- gas-phase reaction ScCp2(iPr) → ScCp2 + iPr: a collision-limit estimate on ωB97M-V//PBE0-D3(BJ) (remark: not checked against measurements) upper-bound log10 k(p→∞) at 200 °C, with k in s⁻¹ -3.8, upper-bound log10 k(p→∞) at 300 °C, with k in s⁻¹ 0.4, upper-bound log10 k(p→∞) at 400 °C, with k in s⁻¹ 3.3
- the gas-phase reaction AlMe2I → AlMeI + Me: a collision-limit estimate on r2SCAN-D4//PBE0-D3(BJ) (remark: not checked against measurements) upper-bound log10 k(p→∞) at 200 °C, with k in s⁻¹ -16.6, upper-bound log10 k(p→∞) at 300 °C, with k in s⁻¹ -10.6, upper-bound log10 k(p→∞) at 400 °C, with k in s⁻¹ -6.3
- the gas-phase reaction WCl3(OH)3 → WCl2(OH)3 + Cl: a collision-limit estimate on PBE0-D3(BJ) (remark: not checked against measurements) upper-bound log10 k(p→∞) at 200 °C, with k in s⁻¹ -9.5, upper-bound log10 k(p→∞) at 300 °C, with k in s⁻¹ -4.9, upper-bound log10 k(p→∞) at 400 °C, with k in s⁻¹ -1.6
- gas-phase reaction GaI2 → GaI + I: a collision-limit estimate on ωB97M(2)//PBE0-D3(BJ) (remark: not checked against measurements) upper-bound log10 k(p→∞) at 200 °C, with k in s⁻¹ 4.3, upper-bound log10 k(p→∞) at 300 °C, with k in s⁻¹ 6.2, upper-bound log10 k(p→∞) at 400 °C, with k in s⁻¹ 7.5
- the gas-phase reaction TeMeCl → TeMe + Cl: a collision-limit estimate on ωB97M-V//PBE0-D3(BJ) (remark: not checked against measurements; spin-orbit coupling is treated only roughly) upper-bound log10 k(p→∞) at 200 °C, with k in s⁻¹ -12.5, upper-bound log10 k(p→∞) at 300 °C, with k in s⁻¹ -7.6, upper-bound log10 k(p→∞) at 400 °C, with k in s⁻¹ -4.1
- gas-phase reaction GaF3(NH2Me) → GaF3 + MeNH2: a collision-limit estimate on CCSD(T)//PBE0-D3(BJ) (remark: not checked against measurements) upper-bound log10 k(p→∞) at 200 °C, with k in s⁻¹ -1.3, upper-bound log10 k(p→∞) at 300 °C, with k in s⁻¹ 2.0, upper-bound log10 k(p→∞) at 400 °C, with k in s⁻¹ 4.4
- gas-phase reaction ReO3(OEt) → ReO3 + OEt: a collision-limit estimate on ωB97M-V//PBE0-D3(BJ) (remark: not checked against measurements) upper-bound log10 k(p→∞) at 200 °C, with k in s⁻¹ -23.5, upper-bound log10 k(p→∞) at 300 °C, with k in s⁻¹ -16.0, upper-bound log10 k(p→∞) at 400 °C, with k in s⁻¹ -10.7
- gas-phase reaction [In(SiH3)3]2 → 2 In(SiH3)3: a collision-limit estimate on ωB97M-V//PBE0-D3(BJ) (remark: not checked against measurements; at the collision or kT/h limit) upper-bound log10 k(p→∞) at 400 °C, with k in s⁻¹ 13.1
- the gas-phase reaction MoBr3 → MoBr2 + Br: a collision-limit estimate on r2SCAN-D4//PBE0-D3(BJ) (remark: not checked against measurements) upper-bound log10 k(p→∞) at 200 °C, with k in s⁻¹ -19.5, upper-bound log10 k(p→∞) at 300 °C, with k in s⁻¹ -13.1, upper-bound log10 k(p→∞) at 400 °C, with k in s⁻¹ -8.7
- gas-phase reaction Ag(hfac)(C2Me2) → Ag(hfac) + butyne, C2Me2: 2-butyne, butyne: 2-butyne, hfac: hexafluoroacetylacetonato: a collision-limit estimate on CCSD(T)//PBE0-D3(BJ) (remark: not checked against measurements) upper-bound log10 k(p→∞) at 200 °C, with k in s⁻¹ 5.6, upper-bound log10 k(p→∞) at 300 °C, with k in s⁻¹ 7.8, upper-bound log10 k(p→∞) at 400 °C, with k in s⁻¹ 9.4
- gas-phase reaction SiEt(NMe2)3 → SiEt(NMe2)2 + NMe2: a collision-limit estimate on PBE0-D3(BJ) (remark: not checked against measurements) upper-bound log10 k(p→∞) at 200 °C, with k in s⁻¹ -21.7, upper-bound log10 k(p→∞) at 300 °C, with k in s⁻¹ -14.4, upper-bound log10 k(p→∞) at 400 °C, with k in s⁻¹ -9.3
- gas-phase reaction Ge(nPr)Cl3 → GeCl3 + nPr: a collision-limit estimate on PBE0-D3(BJ) (remark: not checked against measurements) upper-bound log10 k(p→∞) at 200 °C, with k in s⁻¹ -13.9, upper-bound log10 k(p→∞) at 300 °C, with k in s⁻¹ -8.0, upper-bound log10 k(p→∞) at 400 °C, with k in s⁻¹ -3.8
- gas-phase reaction TaCl3(OiPr)2 → TaCl3(OiPr) + OiPr: a collision-limit estimate on ωB97M-V//PBE0-D3(BJ) (remark: not checked against measurements) upper-bound log10 k(p→∞) at 200 °C, with k in s⁻¹ -24.3, upper-bound log10 k(p→∞) at 300 °C, with k in s⁻¹ -16.5, upper-bound log10 k(p→∞) at 400 °C, with k in s⁻¹ -10.9
- gas-phase reaction TaF4I → TaF3I + F: a collision-limit estimate on CCSD(T)//PBE0-D3(BJ) (remark: not checked against measurements) upper-bound log10 k(p→∞) at 200 °C, with k in s⁻¹ -45.1, upper-bound log10 k(p→∞) at 300 °C, with k in s⁻¹ -34.1, upper-bound log10 k(p→∞) at 400 °C, with k in s⁻¹ -26.4
- gas-phase reaction Si(NMe2)3(dmp) → Si(NMe2)3 + dmp, dmp: 3-dimethylaminopropyl: a collision-limit estimate on ωB97M(2)//PBE0-D3(BJ) (remark: not checked against measurements) upper-bound log10 k(p→∞) at 200 °C, with k in s⁻¹ -20.2, upper-bound log10 k(p→∞) at 300 °C, with k in s⁻¹ -12.8, upper-bound log10 k(p→∞) at 400 °C, with k in s⁻¹ -7.6
- gas-phase reaction SiMe3(OSiH3) → SiMe3 + OSiH3: a collision-limit estimate on CCSD(T)//PBE0-D3(BJ) (remark: not checked against measurements) upper-bound log10 k(p→∞) at 200 °C, with k in s⁻¹ -44.8, upper-bound log10 k(p→∞) at 300 °C, with k in s⁻¹ -33.7, upper-bound log10 k(p→∞) at 400 °C, with k in s⁻¹ -25.9